| Formula | Case | Theory | Remark | Activation barrier from the separately adsorbed reactants [eV] |
|---|---|---|---|---|
| reaction Mo(CH2CHCH2)Cp(CO)2* + H* → Mo(CH2CHCH2)(CO)2* + CpH* on Mo(110) | - | r²SCAN+rVV10//rev-vdW-DF2 | the same calculation in rev-vdW-DF2 missed its lab check; only an estimate, as no saddle converged | 3.11 |
| reaction of adsorbed N,N'-dimethylacetamidinate with adsorbed CH₃OH to give adsorbed N,N'-dimethylacetamidine and adsorbed CH₃O on Ru(10-11) | HMe-amd: N,N'-dimethylacetamidine, Me-amd: N,N'-dimethylacetamidinate | RPBE//rev-vdW-DF2 | - | 0.57 |